cubic perovskite BaPaO3 | r2SCAN+rVV10 | maximum magnetic moment on an individual atom: 0.72 Bohr magnetons | spontaneous magnetization: 0.00 T | min(E_non-FM) − E_FM: -4 meV per magnetic atom
Ag3InF6 in No. 14 | r²SCAN | compression modulus: 53 GPa
MgZr3O in Cmcm | r2SCAN, at 300 K with vibrations | r2SCAN volume at 300 K including vibrational effects: 18.68 A^3/atom
NdMn2Si2 in I4/mmm, (103) surface | r²SCAN | WF: 3.7 eV
W15CoB16 in No. 5 | r²SCAN | shear modulus μ: 197 GPa | Young's modulus E: 499 GPa
Sc6Rh2Al in Immm | r²SCAN | shear modulus μ: 34 GPa | Young's modulus E: 90 GPa
Y2NiGe in No. 11 | r²SCAN | volume per atom: 22 A^3/atom
Ca2Hf7O16 in No. 148 | r2SCAN+rVV10 | net spin moment: 0.0 μB/atom
La2Ni3Ge in No. 166 | r²SCAN | shear modulus μ: 21 GPa | Young's modulus E: 60 GPa
Co5Ga3 in No. 65 | r²SCAN | calculated density: 9.03 g/cm³ | energy relative to competing phases: 4 meV per atom | atomization energy per atom: 4.16 eV per atom | Fermi-level density of states: 0.27 per eV per atom
Ta2Nb2Ru in I4/mmm, (110) surface | RPBE | RPBE adsorption energy of O: -2.40 eV
CdZnSe2 in No. 115 | r2SCAN+rVV10 (remark: no self-trapped carrier was found) | hole self-trapping energy: 0.00 eV